{"compound": "triclinic Hg2ZnTe3 (mercury zinc telluride)", "space_group": "P1, no. 1", "system": "Sb at the Te position (SbTe) (site 3 of 6), 1 out of 12", "method": "DFT (r2SCAN)", "ΔE_sub [eV]": 1.2}